DFT results

Task: estimate the GGA-PBEsol result for the (010) ordered Ga₀.₅Al₀.₅As₀.₅Sb₀.₅ surface (#25) (10.5-Å-thick slab).
Answer: CBM depth below vacuum 4.35 eV

Task: estimate the HSE06 result for the (100) InAl₂As₂Sb surface (#119) (4.2-Å-thick slab).
Answer: CBM depth below vacuum 3.43 eV

Q: What does LAK give for the (112̄0) ordered In₀.₅Al₀.₅P₀.₅Sb₀.₅ surface (#156) (8.5-Å-thick slab)?
A: The CBM depth below vacuum is 3.59 eV.

Task: estimate the rev-vdW-DF2 result for a (100)-oriented surface of TiS (titanium(II) sulfide) (#109) (11.2-Å-thick slab).
Answer: CBM depth below vacuum 4.57 eV

Task: estimate the GGA-PBEsol result for the (100) Eu₂CN₂Cl₂ surface (#12) (9.4-Å-thick slab).
Answer: CBM depth below vacuum 1.53 eV

Q: What does GGA-PBEsol give for the (100) Rb₂CdF₂Cl₂ surface (#139) (11.4-Å-thick slab)?
A: The CBM depth below vacuum is 2.51 eV.

Task: estimate the r²SCAN result for the (100) surface of In2GaAlTe4 (I-42m) (12.4 Å film).
Answer: CBM depth below vacuum 4.91 eV

Q: What does HLE17 give for the (112̄0) Sc₂CSe surface (#160) (5.6-Å-thick slab)?
A: The CBM depth below vacuum is 3.37 eV.